crystal & space group & functional & result \\
\hline
Cs2AgNbS4 & Fddd & an optimally tuned hybrid (PBE-based, with a spin-orbit correction) & theoretical Eg^dir − Eg (optimally tuned hybrid) 0.10 eV \\
ordered Ge0.125Si0.875 & P-43m & an optimally tuned hybrid (PBE-based, with a spin-orbit correction) & theoretical Eg^dir − Eg (optimally tuned hybrid) 0.00 eV \\
ordered Mg0.75Cd0.25Se & Pmn21 & an optimally tuned hybrid (PBE-based, with a spin-orbit correction) & theoretical Eg^dir − Eg (optimally tuned hybrid) 0.00 eV \\
orthorhombic aluminum molybdate & - & an optimally tuned hybrid (PBE-based, with a spin-orbit correction) & theoretical Eg^dir − Eg (optimally tuned hybrid) 0.05 eV \\
CuCdGaS3 & Cm & an optimally tuned hybrid (PBE-based, with a spin-orbit correction) & theoretical Eg^dir − Eg (optimally tuned hybrid) 0.00 eV \\
MgSn2O5 & Cmcm & an optimally tuned hybrid (PBE-based, with a spin-orbit correction) & theoretical Eg^dir − Eg (optimally tuned hybrid) 0.17 eV \\
BaY2S4 & Pnma & an optimally tuned hybrid (PBE-based, with a spin-orbit correction) & theoretical Eg^dir − Eg (optimally tuned hybrid) 0.00 eV \\
kesterite Cu2BeSnS4 & - & an optimally tuned hybrid (PBE-based, with a spin-orbit correction) & theoretical Eg^dir − Eg (optimally tuned hybrid) 0.00 eV \\
Ca2Zn(PO4)2 & C2/m & an optimally tuned hybrid (PBE-based, with a spin-orbit correction) & theoretical Eg^dir − Eg (optimally tuned hybrid) 0.43 eV \\
Li2O & Fm-3m & an optimally tuned hybrid (PBE-based) & theoretical Eg^dir − Eg (optimally tuned hybrid) 0.54 eV; optimally tuned short-range exact-exchange fraction 34.8 %; WF spread Ω for the orbital used to tune the hybrid 0.92 Å² \\
LiCa4B3N6 & Im-3m & an optimally tuned hybrid (PBE-based) & theoretical Eg^dir − Eg (optimally tuned hybrid) 0.86 eV; optimally tuned short-range exact-exchange fraction 27.0 %; WF spread Ω for the orbital used to tune the hybrid 1.56 Å² \\
AlNbBr8 & Cmcm & an optimally tuned hybrid (PBE-based, with a spin-orbit correction) & theoretical Eg^dir − Eg (optimally tuned hybrid) 0.06 eV \\
zinc germanate & R-3 & an optimally tuned hybrid (PBE-based, with a spin-orbit correction) & theoretical Eg^dir − Eg (optimally tuned hybrid) 0.00 eV \\
tetrarooseveltite (bismuth(III) arsenate) & - & an optimally tuned hybrid (PBE-based, with a spin-orbit correction) & theoretical Eg^dir − Eg (optimally tuned hybrid) 0.15 eV \\
Rb4HgSe3 & Cc & an optimally tuned hybrid (PBE-based, with a spin-orbit correction) & theoretical Eg^dir − Eg (optimally tuned hybrid) 0.00 eV \\
rock salt calcium telluride & - & an optimally tuned hybrid (PBE-based, with a spin-orbit correction) & theoretical Eg^dir − Eg (optimally tuned hybrid) 1.33 eV \\
CuPt-ordered GaAs0.5P0.5 & - & an optimally tuned hybrid (PBE-based, with a spin-orbit correction) & theoretical Eg^dir − Eg (optimally tuned hybrid) 0.00 eV \\
orthorhombic distrontium silicide & - & an optimally tuned hybrid (PBE-based, with a spin-orbit correction) & theoretical Eg^dir − Eg (optimally tuned hybrid) 0.00 eV \\
Ti3SnO8 & P2 & an optimally tuned hybrid (PBE-based, with a spin-orbit correction) & theoretical Eg^dir − Eg (optimally tuned hybrid) 0.16 eV \\
1T-tin(IV) selenide & P-3m1 & an optimally tuned hybrid (PBE-based, with a spin-orbit correction) & theoretical Eg^dir − Eg (optimally tuned hybrid) 0.60 eV \\
Y2SiO4(CO3) & P-1 & an optimally tuned hybrid (PBE-based, with a spin-orbit correction) & theoretical Eg^dir − Eg (optimally tuned hybrid) 0.05 eV \\
Hg2ZnS3 & Cmc21 & an optimally tuned hybrid (PBE-based, with a spin-orbit correction) & theoretical Eg^dir − Eg (optimally tuned hybrid) 0.00 eV \\
Ba2CdAs2 & Cmc21 & an optimally tuned hybrid (PBE-based, with a spin-orbit correction) & theoretical Eg^dir − Eg (optimally tuned hybrid) 0.00 eV \\
ordered CdTe0.5Se0.5 & I-42d & an optimally tuned hybrid (PBE-based, with a spin-orbit correction) & theoretical Eg^dir − Eg (optimally tuned hybrid) 0.00 eV \\
BiInS3 & Cmc21 & an optimally tuned hybrid (PBE-based, with a spin-orbit correction) & theoretical Eg^dir − Eg (optimally tuned hybrid) 0.32 eV \\
CdAl4O7 & C2/c & an optimally tuned hybrid (PBE-based, with a spin-orbit correction) & theoretical Eg^dir − Eg (optimally tuned hybrid) 0.00 eV \\
Na2Ta4O11 & R-3c & an optimally tuned hybrid (PBE-based, with a spin-orbit correction) & theoretical Eg^dir − Eg (optimally tuned hybrid) 0.21 eV \\
ordered AlSb0.5P0.5 & I-42d & an optimally tuned hybrid (PBE-based, with a spin-orbit correction) & theoretical Eg^dir − Eg (optimally tuned hybrid) 0.00 eV \\
LaGeS3 & P21/c & an optimally tuned hybrid (PBE-based, with a spin-orbit correction) & theoretical Eg^dir − Eg (optimally tuned hybrid) 0.26 eV \\
Na3ReN3 & P21/c & an optimally tuned hybrid (PBE-based, with a spin-orbit correction) & theoretical Eg^dir − Eg (optimally tuned hybrid) 0.22 eV \\
ordered Sr0.8Ca0.2O & C2/m & an optimally tuned hybrid (PBE-based, with a spin-orbit correction) & theoretical Eg^dir − Eg (optimally tuned hybrid) 0.13 eV \\
AgZnInS3 & Cm & an optimally tuned hybrid (PBE-based, with a spin-orbit correction) & theoretical Eg^dir − Eg (optimally tuned hybrid) 0.01 eV \\